Crystal, System, Method, Remark, log10(k_∞/cm³ molecule⁻¹ s⁻¹) at 100 °C, log10(k_∞/cm³ molecule⁻¹ s⁻¹) at 200 °C, log10(k_∞/cm³ molecule⁻¹ s⁻¹) at 300 °C, log10(k_∞/cm³ molecule⁻¹ s⁻¹) at 400 °C
gas-phase reaction HN(CH3)2 + Si(OH)(OSiH3)3 → H2O + Si(OSiH3)3(N(CH3)2), second reactant: a molecular model of a lone silanol; surface modeled: silica, transition-state theory with Eckart tunneling on ωB97M-V//ωB97X-D3(BJ), not checked against measurements, -30.4, -27.6, -25.7, -24.3
gas-phase silylation Ru(CH3)Cp(CO)2 + SiH4 → Ru(SiH3)(CH3)(CO)2 + CpH, -, transition-state theory with Eckart tunneling on r²SCAN-D4//ωB97X-D3(BJ), "not checked against measurements; part of the path wasn't followed, so the barrier may be higher", -33.5, -29.1, -26.2, -24.1
oxidative addition reaction Ir(Me-amd)(CO)2(g) + HCl(g) → IrH(Me-amd)Cl(CO)2(g), "Me-amd: N,N'-dimethylacetamidinate", transition-state theory with Eckart tunneling on PBE0-D3(BJ)//ωB97X-D3(BJ), the same calculation in ωB97M-V missed its lab check on rates; may be far slower at low pressure, -20.0, -18.7, -17.8, -17.1
abstraction IrH(CO)4(g) + OH(g) → Ir(CO)4(g) + H2O(g), -, transition-state theory with Eckart tunneling on PBE0-D3(BJ)//ωB97X-D3(BJ), "not checked against measurements; overstated, as the saddle lies below the reactants; strong spin-orbit coupling is left out", -10.9, -11.1, -11.2, -11.2
gas-phase reaction Si(CH3)3(N(CH3)2) + cyclo[NHSiH2NHSiH2] → Si(CH3)3(NHSiH2NHSiH2N(CH3)2), second reactant: a molecular model of a silazane ring of two Si; surface modeled: silicon nitride, transition-state theory with Eckart tunneling on PBE0-D3(BJ)//ωB97X-D3(BJ), not checked against measurements; a structure keeps a stray imaginary mode, -23.3, -22.0, -21.1, -20.5
gas-phase reaction SiCl3(CH2CH2CH3) + cyclo[NHSiH2NHSiH2] → SiCl2(CH2CH2CH3)(NHSiH2NHSiH2Cl), second reactant: a molecular model of a silazane ring of two Si; surface modeled: silicon nitride, transition-state theory with Eckart tunneling on r²SCAN-D4//ωB97X-D3(BJ), "not checked against measurements; a structure keeps a stray imaginary mode; part of the path wasn't followed, so the barrier may be higher", -21.2, -20.1, -19.4, -18.9
the gas-phase reaction MoH2Cp2 + cyclo[OSiH2OSiH2OSiH2OSiH2] → MoH(OSiH2OSiH2OSiH2OSiH3)Cp2, second reactant: a molecular model of a siloxane ring of four Si; surface modeled: silica, transition-state theory with Eckart tunneling on r²SCAN-D4//ωB97X-D3(BJ), "not checked against measurements; part of the path wasn't followed, so the barrier may be higher", -42.6, -37.0, -33.3, -30.7
the gas-phase reaction Si(CH3)3(N(CH3)2) + cyclo[CH2SiH2CH2SiH2] → Si(CH3)3(CH2SiH2CH2SiH2N(CH3)2), second reactant: a molecular model of a carbosilane ring of two Si; surface modeled: a low-k organosilicate, transition-state theory with Eckart tunneling on PBE0-D3(BJ)//ωB97X-D3(BJ), not checked against measurements, -36.4, -32.3, -29.5, -27.6